With DFT-r2SCAN, we obtain for a neutral vacancy on the nitrogen sublattice in scandium zirconium nitride Sc₃Zr₅N₈ [R3̄m, No. 166] a net magnetic moment of the vacancy supercell relative to the pristine supercell of 0.00 Bohr magnetons.
Calculations on aluminum tantalate (AlTaO₄) [P4̄2₁m, No. 113] with DFT-r2SCAN yield a ρ of 7.30 g/cm^3, a decomposition energy ΔE_d (compound minus competing phases) of 37 meV/atom and an E_coh per atom of 6.99 eV/atom. In experiments on AlTaO4 (alumotantite, Pbcn), the density is 7.47 g/cm³.
Calculations on Lu6Y6Ni2CuGa3Ge6 [Pm] with DFT-r2SCAN yield a V/N of 21.9 Å³/atom.
With DFT-r2SCAN, we obtain for MgPt₃Sn₅ intermetallic [Imm2, No. 44] a computed bandgap energy of 0.00 eV.
Calculations on interstitial H in Cu5Be2B5Te12 [I-4] with r²SCAN+rVV10, against HSE06's band edges yield a depth of the donor charge transition level from the CBM of 1.69 eV, a defect acceptor level above the valence band edge of 0.09 eV, an ionization energy of the deepest defect level, measured from the nearer band edge of 0.09 eV and a formation energy of H_i⁺ at the VBM of 1.72 eV.
Calculations on In16Ga15Si2P31 [Pm] with r²SCANh yield a magnetic moment per atom of 0.00 μ_B/atom.
With DFT-HSE06, we obtain for HgCdIn6Ge6Sb2O28 [P1] a bandgap calculated with spin–orbit coupling (SOC) of 2.81 eV.
With r²SCAN+rVV10, we obtain for the thallium hafnium oxide Tl₂HfO₃ [P3̄, No. 147] a modulus of rigidity of 17 GPa and a Young's modulus of elasticity of 45 GPa.
Calculations on GaAsO4 [P-421m] with DFT-r2SCAN yield a magnetic moment per atom of 0.00 μ_B/atom.
Calculations on the manganese nickel arsenide MnNiAs [P6̄2m, No. 189] with DFT-r2SCAN yield a ρ of 7.62 g/cm^3, a decomposition energy ΔE_d (compound minus competing phases) of 17 meV/atom and an electronic density of states at the Fermi level N(E_F) of 0.36 per eV per atom.
Calculations on Lu₄Ni₃Si₃I [P6̄m2, No. 187] with DFT-r2SCAN yield a bulk modulus B_0 of 81 GPa.
Calculations on the sodium iron arsenide NaFe₁₂As₆ [P3̄1m, No. 162] with DFT-r2SCAN yield a weighted surface energy γ̄ (Wulff shape) of 0.86 J/m², a proportion of the equilibrium particle surface occupied by the dominant facet type of 58 %, an ECS flatness of 1, a particle elongation (Gibbs–Wulff construction) of 1.44, a sphericity (Wulff construction) of 0.89 and a formation energy of a 5-nanometer particle of 0.009 eV/atom.
Calculations on Nb₄W₅ intermetallic [Im3̄m, No. 229] with DFT-r2SCAN yield a modulus of rigidity of 88 GPa and a Young's modulus of elasticity of 236 GPa.
With DFT-r2SCAN, we obtain for CsSi27Sb3 [P-31m] a weighted surface energy γ̄ (Wulff shape) of 0.30 J/m², a proportion of the equilibrium particle surface occupied by the dominant facet type of 80 %, an ECS flatness of 7.25, a particle elongation (Gibbs–Wulff construction) of 1, a sphericity (Wulff construction) of 0.51 and a formation energy of a 5-nanometer particle of 0.109 eV/atom.
With DFT-r2SCAN, we obtain for the (152) surface of Na3Sc7Zr3S15 [Cm] a surface energy γ of 0.54 J/m².
Calculations on Na₂BeSiSe₄ [C2/c, No. 15] with DFT-r2SCAN yield a conduction-band density of states effective mass of 1.00 m0, a DOS effective mass m_d* for holes of 1.94 m0, a minimum energy separation to the next conduction band for states near the CBM of 0.00 eV, an electron effective mass in the lightest direction of 0.41 m0, an electron effective mass in the heaviest direction of 2.72 m0 and an energy of the lowest opposite-spin conduction state above the conduction band minimum of 0.00 eV.
With r²SCAN+rVV10, we obtain for Be₃SiPS₂Cl₃ [I2₁2₁2₁, No. 24] a bulk modulus B_0 of 48 GPa.
Calculations on the (110) Cd₄Se₃S surface [Pmn2₁, No. 31] with r²SCAN+rVV10 yield a surface energy γ of 0.45 J/m².
Calculations on zinc zirconate (ZnZrO₃) [R3c, No. 161] with DFT-r2SCAN yield a modulus of rigidity of 74 GPa and a Young's modulus of elasticity of 195 GPa.
Calculations on TiV2Tc3 [Cmmm] with DFT-r2SCAN yield a magnetic moment per atom of 0.00 μ_B/atom.
Calculations on Nb₅WBi₂ intermetallic [P4mm, No. 99] with DFT-r2SCAN yield a ρ of 10.43 g/cm^3, a decomposition energy ΔE_d (compound minus competing phases) of 66 meV/atom, an E_coh per atom of 5.58 eV/atom and an electronic density of states at the Fermi level N(E_F) of 0.75 per eV per atom.
Calculations on a cobalt interstitial defect in BeAl₂SiN₄ [Pmn2₁, No. 31] with r²SCAN, against HSE06's band edges yield a depth of the donor charge transition level from the CBM of 2.64 eV, a defect acceptor level above the valence band edge of 4.48 eV and an ionization energy of the deepest defect level, measured from the nearer band edge of 2.64 eV.
With DFT-PBEsol, we obtain for the (110) surface plane of MgRhIn intermetallic [F4̄3m, No. 216] a surface energy γ of 1.07 J/m².
Calculations on Mg₁₁Hg₄GeTe₁₆ [C222, No. 21] with HSEsol yield a V/N of 33.5 Å³/atom.